r²SCAN run on LuScY2O6 (#8) (remark: doubtful: two programs disagree under PBEsol) finished: conventional-cell β = 107.5 degrees